Simulation summary

r²SCAN+D4 predicts that orthorhombic C₃S₂Cl₄ (Cmcm, #63) has a density of 1.98 g/cm³ and an energy above competing phases of 140 meV/atom.

DFT (PBE) gives cubic Bi₂HgCs₆ (Fm-3m, #225) a density of 4.45 g/cm³, an energy above competing phases of 262 meV/atom, a cohesive energy of 1.14 eV/atom and a states at Fermi level of 1.32 per eV per atom.

r2SCAN meta-GGA gives LuPaIr2 (Pmmn) a density of 15.84 g/cm³, an energy above competing phases of 7 meV/atom, a cohesive energy of 7.24 eV/atom and a states at Fermi level of 0.64 per eV per atom.

r2SCAN meta-GGA gives hexagonal NiLi₂Ge (P6₃/mmc, #194) a density of 4.09 g/cm³, an energy above competing phases of 115 meV/atom, a cohesive energy of 3.18 eV/atom and a states at Fermi level of 0.58 per eV per atom.

DFT (PBE) predicts that cubic CoNaH₃ (Pm-3m, #221) has a density of 3.70 g/cm³, a cohesive energy of 2.65 eV/atom and a states at Fermi level of 0.26 per eV per atom.

r2SCAN meta-GGA gives hexagonal AlPdLu (P6₃/mmc, #194) a density of 9.03 g/cm³, an energy above competing phases of 94 meV/atom, a cohesive energy of 4.83 eV/atom and a states at Fermi level of 0.46 per eV per atom.

r2SCAN meta-GGA gives rhombohedral FeCoSr₂O₆ (R-3m, #166) a density of 5.61 g/cm³, an energy above competing phases of 3 meV/atom, a cohesive energy of 5.16 eV/atom and a states at Fermi level of 0.23 per eV per atom.

r²SCAN+rVV10 predicts that orthorhombic LaSbTe (Pnma, #62) has a density of 6.87 g/cm³, an energy above competing phases of -97 meV/atom, a cohesive energy of 4.67 eV/atom and a states at Fermi level of 0.05 per eV per atom.

r²SCAN+U predicts that Li2RaCoO4 (I-42m) has a density of 5.53 g/cm³ and an energy above competing phases of 93 meV/atom.

r²SCAN+rVV10 predicts that tetragonal CrRb₄AsP₂ (I4/m, #87) has a density of 3.53 g/cm³, a cohesive energy of 2.59 eV/atom and a states at Fermi level of 0.461 per eV per atom.

r2SCAN meta-GGA predicts that orthorhombic FeSbO₃ (Pcca, #54) has a density of 5.42 g/cm³, an energy above competing phases of 43 meV/atom and a cohesive energy of 4.65 eV/atom.

r2SCAN meta-GGA predicts that hexagonal NaSe (P6₃/mmc, #194) has a density of 3.35 g/cm³, an energy above competing phases of -21 meV/atom and a cohesive energy of 2.80 eV/atom. Experimentally, it has a density of 3.35 g/cm³ (Li2O2 type).

r2SCAN meta-GGA gives hexagonal Ir₃LaSi₂ (P6/mmm, #191) a density of 12.70 g/cm³ and a states at Fermi level of 0.25 per eV per atom.

r²SCAN+U+rVV10 predicts that tetragonal MnBa₂SbO₆ (I4/mmm, #139) has a density of 6.83 g/cm³.

r2SCAN meta-GGA gives triclinic Cr₂Al₂S₅ (P1, #1) a density of 2.96 g/cm³ and a cohesive energy of 4.28 eV/atom.

r²SCAN+rVV10 gives CsCuThTe3 (Pnma) (no spin) a density of 6.50 g/cm³ and a cohesive energy of 4.23 eV/atom.

DFT (PBE) gives rutile MnF₂ a density of 3.81 g/cm³, an energy above competing phases of -86 meV/atom and a cohesive energy of 4.41 eV/atom. Experiment gives it a density of 3.926 g/cm³ (rutile, 293 K, bulk density) and a cohesive energy of 294 kcal/mol (total bonding energy per mole of formula units).

r2SCAN meta-GGA predicts that tetragonal Au₂Nb₃ (I4/mmm, #139) has a density of 12.63 g/cm³, an energy above competing phases of -33 meV/atom, a cohesive energy of 5.42 eV/atom and a states at Fermi level of 0.68 per eV per atom.

r²SCAN+rVV10 predicts that hexagonal MnBa₃Se₅ (P6₃/m, #176) has a density of 5.49 g/cm³ and a cohesive energy of 4.38 eV/atom.

r²SCAN+U gives Cr2NbO6 (C2/m) a density of 5.20 g/cm³ and an energy above competing phases of 21 meV/atom.

r2SCAN meta-GGA gives tetragonal Cr₂LiBO₈ (P-4, #81) a density of 2.36 g/cm³, an energy above competing phases of 27 meV/atom and a cohesive energy of 5.10 eV/atom.

r2SCAN meta-GGA predicts that Cs3TeI (R3c) has a density of 3.15 g/cm³, an energy above competing phases of 78 meV/atom and a cohesive energy of 2.49 eV/atom.

r2SCAN meta-GGA predicts that B3 AlP has a density of 2.34 g/cm³, an energy above competing phases of -587 meV/atom and a cohesive energy of 4.23 eV/atom. As measured, it has a density of 2.4 g/cm³ (cubic, 300 K) and a cohesive energy of 193 kcal/mol (four-coordinate structure).

r²SCAN+rVV10 predicts that orthorhombic ordered CsI₀.₈Br₀.₂ (Immm, #71) has a density of 4.46 g/cm³, an energy above competing phases of 23 meV/atom and a cohesive energy of 2.95 eV/atom.